First-principles data

## amorphous Si$_{23}$Te$_{51}$Se$_{26}$
r2SCAN with HSE06's shift results
remark: a learned potential made the glass
refractive index at 1550 nm: 2.939

## amorphous 66.7Al$_{2}$O$_{3}$–33.3SiO$_{2}$ (mol%)
r2SCAN results
remark: a learned potential made the glass
static dielectric constant: 7.47

## amorphous Si$_{0.64}$Al$_{0.26}$B$_{0.1}$O$_{1.007}$N$_{0.542}$
r2SCAN results
remark: a learned potential made the glass
static dielectric constant: 6.40

## amorphous N40Si32H28 at 2.031 g/cm³
r2SCAN with HSE06's shift results
remark: a learned potential made the glass; this method failed a lab check: refractive index
refractive index at 633 nm: 1.815

## amorphous Si54B21Sr15Ti10 oxide
r2SCAN results
remark: a learned potential made the glass
static dielectric constant: 6.25

## amorphous Ge19Se72S9
r2SCAN+rVV10 results
remark: a learned potential made the glass
density: 4.000 g/cm³
Young's modulus: 12.4 GPa
mean coordination: 2.38
mean bond length: 2.351 Å
formation energy: -0.0936 eV/atom

## amorphous 62ZrO$_{2}$–38TiO$_{2}$ (mol%)
r2SCAN with HSE06's shift results
remark: a learned potential made the glass
computed Tauc gap: 4.30 eV
refractive index at 633 nm: 2.278

## amorphous 44.7ZnO–15.5Ga$_{2}$O$_{3}$–31.1SiO$_{2}$–8.7In$_{2}$O$_{3}$ (mol%)
r2SCAN results
remark: a learned potential made the glass
static dielectric constant: 9.97